compound & system & functional & remark & result \\
\hline
Si(100)-(2×1):F with one F per dimer atom & etch step (*Si)2CF2 + F2(g) → (*Si)CF3 + *SiF (F2 breaking the C-Si back bond; once the site has reacted with 1 F2; C in place of the reacting Si atom), supercell cross-section 1.18 nm² & r2SCAN+rVV10 & not checked against measurements & product energy relative to the separated reactants -6.04 eV; reaction energy ΔE at the best site identified (product minus isolated reactants) -6.54 eV \\
reaction Ti(N(CH3)2)(NH2)(Cp)* + H* → Ti(NH2)(Cp)* + HN(CH3)2* on N/Ti-terminated TiN(100) & - & r2SCAN+rVV10//rev-vdW-DF2 & this method puts whole depositions too far uphill & energy change of the surface reaction, each species adsorbed on its own 0.50 eV \\
low-cristobalite SiO2(101) with 4.9 single silanol groups per square nanometre & reaction Hf-O-H* + TiCl4 → Hf-O-TiCl3* + HCl (next cycle's ligand exchange; following O-H* + HfCl4 → O-HfCl3* + HCl and then O-HfCl3* + H2O → O-HfCl2(OH)* + HCl and then O-HfCl2(OH)* + H2O → O-HfCl(OH)2* + HCl and then O-HfCl(OH)2* + H2O → O-Hf(OH)3* + HCl; the grafted Hf is bonded to one O and one OH of the surface), periodic surface cell, 1.63 nm² & RPBE//r2SCAN+rVV10 & not checked against measurements & energy of reaction from isolated reactants to isolated products, at the best site identified 0.23 eV \\
step in which adsorbed Mo(CH2CHCH2)4 and adsorbed O react to give adsorbed Mo(CH2CHCH2)3(CH2CHCH) and adsorbed OH on Mo(110) & - & rev-vdW-DF2 & this method puts whole depositions too far uphill & energy change of the surface reaction, each species adsorbed on its own -3.30 eV \\
surface reaction AlI3(ads) + ScBr3(ads) → AlBrI3(ads) + ScBr2(ads) on Al/Sc-terminated Al3Sc(111) & - & RPBE//rev-vdW-DF2 & this method puts whole depositions too far uphill & energy change of the surface reaction, each species adsorbed on its own 1.33 eV \\
Al(C2H5)3Cl(a) → Al(C2H5)2Cl(a) + C2H5(a), IrAl(110), Al/Ir termination & - & rev-vdW-DF2 & this method puts whole depositions too far uphill; a bond is so stretched that an adsorbate may be little more than its pieces & energy change of the surface reaction, each species adsorbed on its own -0.89 eV \\
reaction Ru(tmm)* → Ru(CH2C(CH)CH2)* + H* on Ru(10-11) & tmm: trimethylenemethane & r2SCAN+rVV10//rev-vdW-DF2 & this method puts whole depositions too far uphill & energy change of the surface reaction, each species adsorbed on its own -0.29 eV \\
bond-breaking step that turns adsorbed CHNH2 into adsorbed CHNH plus hydrogen adatom on Co/Si-terminated CoSi(100) & - & r2SCAN+rVV10//rev-vdW-DF2 & not checked against measurements; the slab's lower magnetic state isn't used & energy change of the surface reaction, each species adsorbed on its own 0.31 eV \\